Q: What does HSE06+D3 give for AgNCO (P21/m)?
A: The theoretical energy band gap is 4.48 eV.

Task: estimate the DSH result for Ba4AsI5 (C2/m).
Answer: theoretical energy band gap 3.26 eV